{"formula": "CuAgNiCo", "sg": "Pmm2", "xc": "HSE06 hybrid DFT", "cell volume per atom [A^3/atom]": 14}